Simulation summary

the study of doping limits (r2SCAN+rVV10, against HSE06's band edges) run on AgInS2 (space group Pna21) finished: n-type Fermi-level pinning position below the conduction band edge = -0.04 eV, p-type Fermi level limit above Ev = 0.17 eV
the study of doping limits (r2SCAN+rVV10, against HSE06's band edges) run on As₂S₃ (space group P2₁/c) finished: n-type Fermi-level pinning position below the conduction band edge = 0.37 eV, p-type Fermi level limit above Ev = 0.07 eV, larger of the n-type and p-type doping limits = 0.37 eV
the study of doping limits (r2SCAN, against HSE06's band edges) run on Cs₂Ti₄O₉ (cesium titanium oxide) (space group C2/m) finished: n-type Fermi-level pinning position below the conduction band edge = 0.10 eV
the study of doping limits (r2SCAN, against HSE06's band edges) run on chalcopyrite BeGeP₂ finished: n-type Fermi-level pinning position below the conduction band edge = -0.20 eV, p-type Fermi level limit above Ev = -0.16 eV
the study of doping limits (r2SCAN, against HSE06's band edges) run on double perovskite Ba₂InTaO₆ finished: n-type Fermi-level pinning position below the conduction band edge = 1.80 eV, p-type Fermi level limit above Ev = 1.15 eV
the study of doping limits (r2SCAN, against HSE06's band edges) run on clinopyroxene MgGeO₃ (space group C2/c) finished: n-type Fermi-level pinning position below the conduction band edge = -0.20 eV, p-type Fermi level limit above Ev = 1.37 eV
the study of doping limits (r2SCAN+rVV10, against HSE06's band edges) run on SrSnO₂ (strontium tin oxide) (space group Pmmn) finished: n-type Fermi-level pinning position below the conduction band edge = -0.47 eV, p-type Fermi level limit above Ev = 1.10 eV
the study of doping limits (r2SCAN, against HSE06's band edges) run on Y2W2O9 (space group P21/c) finished: n-type Fermi-level pinning position below the conduction band edge = 0.60 eV, p-type Fermi level limit above Ev = 1.51 eV
the study of doping limits (r2SCAN, against HSE06's band edges) run on Be₂Ge₂AsP₃ (space group C2) finished: n-type Fermi-level pinning position below the conduction band edge = 0.08 eV, p-type Fermi level limit above Ev = -0.24 eV
the study of doping limits (r2SCAN+rVV10, against HSE06's band edges) run on Cu₂CdSnTe₂Se₂ (space group Fmm2) finished: n-type Fermi-level pinning position below the conduction band edge = 0.13 eV, p-type Fermi level limit above Ev = -0.10 eV, lower of the n-type and p-type doping limits = -0.10 eV
the study of doping limits (r2SCAN, against HSE06's band edges) run on TcAs₄ (technetium arsenide) (space group P-1) finished: n-type Fermi-level pinning position below the conduction band edge = -0.14 eV, p-type Fermi level limit above Ev = -2.59 eV
the study of doping limits (r2SCAN+rVV10, against HSE06's band edges) run on wurtzite-derived Mg₂SbN₃ finished: n-type Fermi-level pinning position below the conduction band edge = -0.61 eV, p-type Fermi level limit above Ev = 0.83 eV, lower of the n-type and p-type doping limits = -0.61 eV
the study of doping limits (r2SCAN, against HSE06's band edges) run on Sr₂Si₅N₈ (space group Pmn2₁) finished: n-type Fermi-level pinning position below the conduction band edge = 1.05 eV, p-type Fermi level limit above Ev = 0.04 eV
the study of doping limits (r2SCAN+rVV10, against HSE06's band edges) run on GeAs2Se4 (space group R-3m) finished: n-type Fermi-level pinning position below the conduction band edge = 0.95 eV, p-type Fermi level limit above Ev = 0.36 eV, larger of the n-type and p-type doping limits = 0.95 eV
the study of doping limits (r2SCAN+rVV10, against HSE06's band edges) run on DySbTe3 (space group R3m) finished: n-type Fermi-level pinning position below the conduction band edge = 0.50 eV, p-type Fermi level limit above Ev = -0.26 eV
the study of doping limits (r2SCAN, against HSE06's band edges) run on Be2Sn2SbP3 (space group C2) finished: n-type Fermi-level pinning position below the conduction band edge = 0.13 eV, p-type Fermi level limit above Ev = -0.38 eV
the study of doping limits (r2SCAN, against HSE06's band edges) run on Cu₂CdSiTe₂S₂ (space group C2) finished: n-type Fermi-level pinning position below the conduction band edge = 1.01 eV, p-type Fermi level limit above Ev = -0.11 eV
the study of doping limits (r2SCAN, against HSE06's band edges) run on Ca₃UN₄ (calcium uranium nitride) (space group I4/mmm) finished: n-type Fermi-level pinning position below the conduction band edge = 0.30 eV, p-type Fermi level limit above Ev = 0.97 eV
the study of doping limits (r2SCAN+rVV10, against HSE06's band edges) run on stannite Ag₂ZnSiSe₄ (space group I-42m) finished: n-type Fermi-level pinning position below the conduction band edge = 0.74 eV, p-type Fermi level limit above Ev = -0.10 eV
the study of doping limits (r2SCAN+rVV10, against HSE06's band edges) run on Cu₂InBSe₄ (space group I-4) finished: n-type Fermi-level pinning position below the conduction band edge = 1.11 eV, p-type Fermi level limit above Ev = -0.29 eV
the study of doping limits (r2SCAN+rVV10, against HSE06's band edges) run on AlGeO₃ (space group P-31m) finished: n-type Fermi-level pinning position below the conduction band edge = 1.00 eV, p-type Fermi level limit above Ev = 2.01 eV
the study of doping limits (r2SCAN+rVV10, against HSE06's band edges) run on KMgAs (space group P4/nmm) finished: n-type Fermi-level pinning position below the conduction band edge = -0.44 eV, p-type Fermi level limit above Ev = -0.54 eV, lower of the n-type and p-type doping limits = -0.54 eV
the study of doping limits (r2SCAN, against HSE06's band edges) run on Zn2SnSe4 (space group I-42m) finished: n-type Fermi-level pinning position below the conduction band edge = 0.11 eV, p-type Fermi level limit above Ev = 0.41 eV, larger of the n-type and p-type doping limits = 0.41 eV
the study of doping limits (r2SCAN, against HSE06's band edges) run on In₂Ga₃As₃S₃ (space group Pmm2) finished: n-type Fermi-level pinning position below the conduction band edge = 0.01 eV, p-type Fermi level limit above Ev = 0.55 eV, lower of the n-type and p-type doping limits = 0.01 eV